* the reaction MoCl4* + SiH3* → MoCl3* + SiH3Cl* on Si-terminated Mo5Si3(110): rev-vdW-DF2 (remark: this method missed its lab check; a bond is so stretched that an adsorbate may be little more than its pieces; the barrier may be far too high, as the path may not begin at the reactant's lowest pose; the path may not begin at the reactant's pose) reaction barrier referenced to the separately adsorbed reactants 1.38 eV
* reaction MoH2Cp2* + H* → MoHCp2* + H2* on Mo(321) precovered with 10.8 H per nm², slab cell with a surface area of 1.67 nm²: rev-vdW-DF2 (remark: this method missed its lab check on clean surfaces' barriers; an adsorbate's ring lies on the surface, and has nearly left its metal; the barrier may be too high, as the path starts above the reactants' lowest state) reaction barrier referenced to the separately adsorbed reactants 2.25 eV
* surface step ZrCl4* + H* → ZrCl3* + HCl* on the Al-terminated (110) surface of D0_23 ZrAl3: rev-vdW-DF2 (remark: this method missed its lab check) reaction barrier referenced to the separately adsorbed reactants 2.47 eV
* MoCl4* + SiCl3* → MoCl3* + SiCl4* on Mo/Si-terminated t-MoSi2(110): r2SCAN+rVV10//rev-vdW-DF2 (remark: the same calculation in rev-vdW-DF2 missed its lab check) reaction barrier referenced to the separately adsorbed reactants 1.04 eV
* the reaction SiH4* + Cl* → SiH3* + HCl* on Ru/Si-terminated CsCl-type RuSi(110) precovered with 7.2 Cl per nm², 0.97 nm² cell: r2SCAN+rVV10//rev-vdW-DF2 (remark: the same calculation in rev-vdW-DF2 missed its lab check on clean surfaces' barriers; the surface itself rearranges; the layer rearranges into a higher form than its reference, and a lower one may exist) reaction barrier referenced to the separately adsorbed reactants 0.83 eV
* reaction Ru(cymene)(chd)* + O* → Ru(cymene)* + cyclo[CH(O)CH2CH2CHCHCH]* on Ru(10-15), chd: 1,3-cyclohexadiene, cymene: p-cymene: RPBE//rev-vdW-DF2 (remark: an adsorbate's ring lies on the surface, and has nearly left its metal; the barrier may be far too high, as the path may not begin at the reactant's lowest pose; only an estimate, as no saddle converged) reaction barrier referenced to the separately adsorbed reactants 1.31 eV
* step in which adsorbed NiCl2 and adsorbed Si react to give adsorbed NiCl and adsorbed SiCl on Ni(111): r2SCAN+rVV10//rev-vdW-DF2 (remark: the same calculation in rev-vdW-DF2 missed its lab check; the saddle is only one stage's, and another may be higher; a lower minimum lies just before the saddle; DFT didn't follow the whole path) reaction barrier referenced to the separately adsorbed reactants 0.22 eV
* reaction SiCH3* + H* → CH4* + Si* on Si/Ti-terminated C54-TiSi2(131) (axes a < b < c): rev-vdW-DF2 (remark: this method missed its lab check) reaction barrier referenced to the separately adsorbed reactants 2.16 eV